With r2SCAN, we obtain for a Ti dopant on a Zn site in ZnAl2O4 spinel (Fd-3m, no. 227) (1 in every 8 substituted) an a-axis length of 8.104 Å, a ⟨d⟩ from the doped site to its 4 NNs of 2.026 Å and a ΔV/V (per-atom volumes) of 0.929 %.
Calculations on the neutral Se self-interstitial in MgZn5Se2Te4 (P3m1, no. 156) (supercell size: 36 atoms) with WC yield a calculated largest gap near EF of 0.520 eV and a calculated HOMO-LUMO gap of 0.520 eV.
With PBEsol+DMFT, we obtain for Sr2CuO2ClI (I4mm, no. 107) a largest screened d-shell local moment in the paramagnetic phase of 0.817 μ_B and a maximum instantaneous local moment of a d shell of 0.924 μ_B.
With LDA, we obtain for a Si dopant on a Ge site in a sheet of TaGeTe4 (1 in every 6 substituted) (remark: doubtful: the cells may differ in a second way, such as a distortion that only some of them made, so their differences needn't come from the stated change) a DOS near EF (about ±0.4 eV) of 0.360 states/eV per atom.
Calculations on the (010) surface of CuGaSTe (Cc) (12.0 Å film) with MACE-MPA-0 (machine-learned potential) yield a surface formation energy of 0.27 J/m².
Calculations on SrBiCuS3 (Cmcm, no. 63) with r2SCAN yield a strong optical absorption onset E_onset at 10 μm⁻¹ of 2.337 eV, a spectral reflectance at 589 nm of 31.35 %, a refractive index at 589 nm of 3.533, a k (589 nm) of 0.188, a refractive index at 193 nm of 1.469 and a k (193 nm) of 2.054.
Calculations on a P dopant on an As site (8-fold site) in CaRh4As3 (P4/mmm, no. 123) (1 in every 12 substituted) with r2SCAN yield an energy of substitution of -0.61 eV.
Calculations on the neutral Se self-interstitial in Sr2Cu3Se2O2 (I4/mmm, no. 139) (pure-element reservoirs, 36-atom supercell) with r2SCAN (remark: doubtful: a missing or small moment may come from starting with too little spin, or none) yield a formation energy E_f of 2.16 eV.
Calculations on a neutral missing Sb atom (next to 3 Al and 1 Ga) in Ga2AlSb3 (P63mc, no. 186) (supercell size: 36 atoms) with PBEsol+D3(BJ) (remark: doubtful) yield a net μ_spin per cell of 0.256 μ_B and a max. atomic spin moment ms of 0.025 μ_B.
With HSE06, we obtain for N substituting for S (4-fold site) in Sc2MnS4 (C2/m) (1 in 16) a calculated largest gap near EF of 1.148 eV, a calculated HOMO-LUMO gap of 0.631 eV, a net μ_spin per cell of 1 μ_B and a max. atomic spin moment ms of 4.493 μ_B.
With HSEsol, we obtain for L12 TiPd3 (Pm-3m) a DOS near EF (about ±0.4 eV) of 0.471 states/eV per atom.
With r2SCAN, we obtain for a Br dopant on a Se site (site 3 of 3) in ordered CdSe0.75Te0.25 (R3m, no. 160) (1 in every 12 substituted) a calculated largest gap near EF of 0.364 eV and a calculated HOMO-LUMO gap of 0.000 eV.
With PBEsol, we obtain for a neutral missing Pd atom in Pd2AuZn6 (P-62m, no. 189) (supercell size: 27 atoms) a DOS near EF (about ±0.4 eV) of 0.327 states/eV per atom.
With PBEsol, we obtain for the (110) surface of NbRu3Co2Al4 (P4mm) (4.2 Å film) a magnetization M of 0.16 μB/atom.
Calculations on a S dopant on a P site in B2PAs (Cm, no. 8) (+1.2% biaxial strain in the (10-10) plane (cubic {211}), 1 in 9 substituted) with HSE06 yield a calculated largest gap near EF of 1.419 eV and a calculated HOMO-LUMO gap of 0.000 eV.
With LDA, we obtain for Ta2Si3Ge (Amm2) (remark: doubtful: it includes the strain energy of another functional's geometry) an alloy formation enthalpy from the I4/mmm parent compounds TaGe2 and TaSi2 of 14.89 meV/atom.
Calculations on Mg2SnO4 (Cmc21) with HSE06 yield a formation enthalpy of -2.28 eV/atom.
Calculations on the Mg5NiZn4(110) surface (P4/mmm, no. 123) (film 6.7 angstroms in thickness) with PBEsol yield a calculated E_gap of 0.00 eV.
With MS2, we obtain for a Cl dopant on a S site in a sheet of SrS2O6 (25% Cl substitution) (remark: doubtful) an ionisation energy of 6.85 eV.
With PBEsol+SOC, we obtain for Se substituting for Br in RbBrCl2 (P63/mmc) (1 in 8) a net μ_spin per cell of 1.003 μ_B, a max. atomic spin moment ms of 0.478 μ_B and a magnitude of the largest atomic orbital magnetic moment of 0.437 μ_B.
With HSE06, we obtain for the neutral Mo self-interstitial in SrMo2Si2C (P4/mmm, no. 123) (pure-element reservoirs, 24-atom supercell) (remark: doubtful: it includes the strain energy of another functional's geometry) a formation energy E_f of 4.50 eV.
Calculations on the Fe4Pt2Pd2Ni(100) surface (C2/m, no. 12) (film 16.1 angstroms in thickness) with PBEsol yield a surface formation energy of 2.25 J/m².
With PBEsol, we obtain for a Mn dopant on a Ru site (next to 11 Cu and 1 Ru) in Ru3Cu8 (C2/m, no. 12) (1 in every 9 substituted) a DOS near EF (about ±0.4 eV) of 0.933 states/eV per atom, an electron spin polarization in an energy window around EF of 4.15 %, a net μ_spin per cell of 3.272 μ_B and a max. atomic spin moment ms of 3.300 μ_B.
Calculations on a K dopant on a Sr site in CsSrCO3F (Amm2, no. 38) (1 in every 4 substituted) with WC (remark: doubtful: it includes the strain energy of another functional's geometry) yield an energy of substitution of 4.63 eV.
Calculations on ordered TiP0.5Sb0.5 (P63/mmc, no. 194) with PBEsol yield a DOS near EF (about ±0.4 eV) of 0.466 states/eV per atom.
Calculations on Nb2MoVS8 (Imm2, no. 44) with optPBE-vdW yield a DOS near EF (about ±0.4 eV) of 0.636 states/eV per atom.
With PBEsol, we obtain for a neutral Mg-on-Au antisite in CaMg2Au2 (P4/mmm, no. 123) (supercell size: 30 atoms) a DOS near EF (about ±0.4 eV) of 0.469 states/eV per atom.
With r²SCAN+rVV10, we obtain for a F dopant on an O site (site 1 of 3) in Ca2Co3O8 (C2/m, no. 12) (1 in every 16 substituted) (remark: doubtful: it includes the strain energy of another functional's geometry) an energy of substitution of -1.29 eV.
With PBEsol, we obtain for a Mn dopant on a Cr site in CrPt6In (P4/mmm, no. 123) (1 in every 4 substituted) an energy of substitution of -0.39 eV.
With LDA, we obtain for a neutral Cu interstitial in Ag5Hg4P8Cl5 (C2/m) (44-atom cell, from the pure elements) (remark: doubtful: it includes the strain energy of another functional's geometry) a formation energy E_f of 0.63 eV.
Calculations on the (110) surface of Hf4NbC2N3 (I4mm) (9.0 Å film) with optPBE-vdW (remark: doubtful: it includes the strain energy of another functional's geometry) yield a surface formation energy of 1.69 J/m².
With r2SCAN, we obtain for an As dopant on a Se site in a sheet of Th2S2SeH2 (1 in every 4 substituted) an electron affinity (EA) of 6.88 eV.